Relaxed structures from a DFT study of La on Hf's site next to La on Zr's site in HfZrO4 (Pc)

They can include metastable forms and reference structures, such as a clean host or a free molecule. Learned potentials proposed many of the starting structures, and made any amorphous part.

A periodic cell (Hf23La2O96Zr23, charge -2), relaxed in r2SCAN:
144
Lattice="-5.2808 -10.1022 5.078 -5.2348 5.0511 -10.1561 5.2962 -5.0511 -10.1561" pbc="T T T"
Zr -0.133 -1.132 -17.882
O -1.359 0.345 -16.556
O -1.495 -4.996 -16.548
O -0.842 -2.034 -16.261
Hf -2.401 -1.064 -15.342
Hf -2.448 -6.269 -15.185
La 0.125 -3.743 -15.18
O -3.925 -5.342 -14.015
O -3.8 -0.179 -13.983
O -1.202 0.311 -14.004
O -1.166 -5.13 -13.911
O -1.599 -2.1 -13.766
O -4.642 -2.795 -13.501
O -4.581 -7.976 -13.384
O -1.922 -7.328 -13.391
O 0.822 -2.843 -13.073
Zr -2.766 -8.963 -12.687
Zr -5.369 -6.211 -12.684
Zr -0.119 -1.101 -12.69
Zr -2.756 1.19 -12.709
Zr -0.084 -6.304 -12.634
Zr 2.549 -3.868 -12.646
La -2.66 -3.751 -12.63
O -4.032 -10.298 -11.431
O -1.359 -9.927 -11.425
O 1.297 -5.249 -11.384
O 3.937 -4.864 -11.424
O -3.988 -0.211 -11.429
O -1.356 0.19 -11.424
O -4.054 -5.284 -11.315
O -1.253 -4.994 -11.284
O -5.958 -2.192 -10.882
O -0.793 -2.245 -10.935
O -3.31 2.169 -10.862
O -3.312 -7.933 -10.842
O -0.706 -7.322 -10.825
O -5.943 -7.201 -10.802
O 1.997 -2.909 -10.692
O -3.388 -2.827 -10.548
Hf -2.394 -11.255 -10.162
Hf 0.226 -8.957 -10.155
Hf -5.064 -8.906 -10.189
Hf 2.828 -6.226 -10.195
Hf 0.204 -3.892 -10.158
Hf -5.064 1.17 -10.159
Hf -2.439 -6.245 -10.117
Hf -5.089 -3.879 -10.094
Hf -2.433 -1.139 -10.093
O -3.831 -10.309 -8.896
O -1.182 -9.891 -8.881
O 1.419 -5.256 -8.893
O -6.463 -4.873 -8.871
O 4.033 -4.823 -8.945
O -3.845 -0.177 -8.901
O -6.444 0.189 -8.893
O -1.181 0.192 -8.89
O -3.824 -5.258 -8.839
O -1.202 -4.835 -8.837
O 3.319 -7.23 -8.455
O -1.896 -12.268 -8.354
O -7.183 -2.199 -8.375
O -4.549 2.18 -8.359
O -4.552 -7.954 -8.313
O 0.698 -7.94 -8.342
O -7.208 -7.184 -8.3
O -1.937 -7.213 -8.306
O 0.664 -2.873 -8.319
O -1.939 -2.117 -8.258
O -4.615 -2.942 -8.192
Zr 2.463 -3.827 -7.671
Zr -0.13 -11.28 -7.614
Zr -2.767 -8.926 -7.609
Zr 2.49 -8.901 -7.613
Zr -5.396 -6.243 -7.614
Zr -0.147 -6.23 -7.616
Zr -8.026 -3.881 -7.618
Zr -2.777 -3.853 -7.593
Zr -5.419 -1.189 -7.574
Zr -0.133 -1.16 -7.581
Zr -2.768 1.181 -7.617
O 1.197 -10.267 -6.356
O 1.227 -5.199 -6.367
O -3.917 -0.301 -6.386
O -4 -10.3 -6.303
O -1.402 -9.917 -6.336
O -9.274 -5.258 -6.349
O -4.016 -5.266 -6.319
O -6.649 -4.878 -6.335
O -1.388 -4.85 -6.319
O -1.35 0.232 -6.329
O -3.199 2.273 -5.891
O -0.707 -12.288 -5.783
O -3.334 -7.924 -5.771
O 1.911 -7.884 -5.797
O -5.954 -7.252 -5.786
O -0.733 -7.24 -5.814
O -8.61 -2.884 -5.794
O 1.916 -2.841 -5.792
O -5.978 -2.227 -5.771
O -0.691 -2.161 -5.756
O -3.3 -2.912 -5.702
Hf 0.196 -13.975 -5.096
Hf -5.065 -8.924 -5.064
Hf 0.174 -8.926 -5.091
Hf -7.695 -6.242 -5.088
Hf -2.449 -6.221 -5.084
Hf -5.077 -3.893 -5.082
Hf 0.182 -3.861 -5.084
Hf -2.451 -1.154 -5.071
Hf -2.439 -11.265 -5.048
O -9.09 -5.237 -3.855
O -3.845 -10.297 -3.794
O -1.237 -9.871 -3.805
O -3.841 -5.271 -3.81
O -6.459 -4.894 -3.82
O -1.209 -4.849 -3.822
O -1.171 0.187 -3.816
O -3.735 -0.244 -3.708
O -7.174 -7.234 -3.287
O 0.704 -2.89 -3.263
O -1.942 -12.212 -3.205
O -4.578 -7.957 -3.245
O -1.991 -7.18 -3.241
O -4.577 -2.942 -3.25
O -1.912 -2.184 -3.235
Zr -2.784 -3.877 -2.557
Zr -0.141 -1.182 -2.551
Zr -2.774 -8.911 -2.528
Zr -5.402 -6.239 -2.542
Zr -0.177 -6.206 -2.55
O -4.012 -5.254 -1.263
O -1.4 -4.84 -1.256
O -4.024 -10.281 -1.247
O -1.409 -9.901 -1.249
O -3.336 -7.917 -0.694
O -5.912 -7.195 -0.676
O -3.37 -2.857 -0.75
O -0.702 -2.181 -0.713
Hf -2.456 -11.275 -0.002
Hf -5.084 -8.915 0.007
Hf -2.441 -6.226 -0.002
O -3.84 -10.288 1.262
O -3.834 -5.25 1.267
O -4.579 -7.943 1.846
